Computed values

Calculations on Ta replacing Mo (Ta_Mo) in alpha-molybdenum disilicide (space group I4/mmm) (dopant: Ta, 11.1%) with LDA yield a density of states within about 0.4 eV of the Fermi level of 0.179 states/eV per atom. With PBE, we obtain for B substituting for N (next to 4 Nb and 2 Ta) in TaNb3N4 (space group Fmm2) (12.5% B) a density of states within about 0.4 eV of the Fermi level of 0.349 states/eV per atom. With PBEsol, we obtain for Fe (space group Fm-3m) (remark: doubtful) a density of states within about 0.4 eV of the Fermi level of 1.643 states/eV per atom, a shear modulus (Hill average) of 190.5 GPa, a Young's modulus (Hill average) of 476.7 GPa, an elastic constant C11 of 473.9 GPa, an elastic constant C12 of 241.5 GPa and an elastic constant C44 of 265.4 GPa. In experiments on Fe (Im-3m), the shear modulus is 80 GPa (average value for common material). In experiments on Fe (bcc, Im-3m), the Young's modulus is 200 GPa (298 K). Calculations on Ti4FeCo3 (space group Im-3m) with PBEsol yield a density of states within about 0.4 eV of the Fermi level of 0.923 states/eV per atom, a spin polarisation near the Fermi level of 21.24 %, a largest spin moment on one atom of 0.682 μB and an energy of mixing from TiFe and TiCo in the Pm-3m structure of 2.728 meV/atom. With PBEsol, we obtain for C1 Ge1 Si2 (space group Cm) a density of states within about 0.4 eV of the Fermi level of 0.131 states/eV per atom. Calculations on C replacing N (C_N) in rock salt zirconium nitride (dopant: C, 25%) with PBEsol yield a density of states within about 0.4 eV of the Fermi level of 0.287 states/eV per atom. Calculations on Si replacing Ga (Si_Ga) (site 1 of 3) in Al1 Ga3 N3 P1 (space group P3m1) (dopant: Si, 8.33%) with PBEsol yield a density of states within about 0.4 eV of the Fermi level of 0.106 states/eV per atom. With PBEsol, we obtain for Bi replacing Sn (Bi_Sn) in Cd1 Sb2 Sn1 (space group R3m) (1/7 substitution) a density of states within about 0.4 eV of the Fermi level of 0.262 states/eV per atom. With PBE, we obtain for a neutral Ru-on-Ir antisite (Ru_Ir) in Ir1 Ru1 (space group P4/mmm) (supercell of 32 atoms) a density of states within about 0.4 eV of the Fermi level of 0.971 states/eV per atom. With r2SCAN, we obtain for Mo1 N3 W1 Zr1 (space group Cmc2₁) a density of states within about 0.4 eV of the Fermi level of 0.276 states/eV per atom and an energy of mixing from ZrMo2N3 and ZrW2N3 in the Cmc21 structure of 0.021 meV/atom. Calculations on C1 Ge2 Si2 Sn1 (space group P1) with PBEsol yield a density of states within about 0.4 eV of the Fermi level of 0.189 states/eV per atom. With PBEsol, we obtain for Sc2BC2 (space group I4/mmm) a density of states within about 0.4 eV of the Fermi level of 0.359 states/eV per atom. With LAK, we obtain for Ge replacing In (Ge_In) (site 3 of 5) in Al1 In5 N2 Sb4 (space group Pm) (dopant: Ge, 20%) a density of states within about 0.4 eV of the Fermi level of 0.222 states/eV per atom. Calculations on Zn replacing Ga (Zn_Ga) in ordered In₀.₅Ga₀.₅ (space group Pm-3m) (1/16 substitution) with PBEsol (remark: doubtful) yield a density of states within about 0.4 eV of the Fermi level of 0.455 states/eV per atom. Calculations on TaPbSe2 (space group P-6m2) with PBEsol (remark: doubtful) yield a density of states within about 0.4 eV of the Fermi level of 0.379 states/eV per atom. With rev-vdW-DF2, we obtain for the neutral H interstitial (Hᵢ) in 2H-tantalum disulfide (supercell of 24 atoms) a density of states within about 0.4 eV of the Fermi level of 0.514 states/eV per atom.